Calculated properties

BaCaGa (C2/m) was studied in r2SCAN meta-GGA, where its total magnetic moment per atom equals 0.00 μ_B/atom.
Within r2SCAN meta-GGA, Y$_{4}$CN (Imma) is found to have a total magnetic moment per atom of 0.00 μ_B/atom.
Ba$_{2}$Ag (Pnma) was studied in r2SCAN meta-GGA, where its total magnetic moment per atom equals 0.00 μ_B/atom.
Within r²SCAN+U+rVV10, Ag$_{3}$MnBr$_{2}$Cl$_{6}$ (P-1) is found to have a total magnetic moment per atom of 0.30 μ_B/atom.
Within r2SCAN meta-GGA, Sc4FeRh3 (I4/mmm) is found to have a total magnetic moment per atom of 0.00 μ_B/atom.
Within r2SCAN meta-GGA, Li$_{3}$AgNp$_{2}$Se$_{6}$ (C2/m) is found to have a total magnetic moment per atom of 0.00 μ_B/atom.
Within DFT (PBE), vaesite (nickel disulphide) (remark: in its own antiferromagnetic order) is found to have a total magnetic moment per atom of 0.00 μ_B/atom.
Within r2SCAN meta-GGA, Hf2FeCoIr2In2 (P-4m2) is found to have a total magnetic moment per atom of 0.10 μ_B/atom.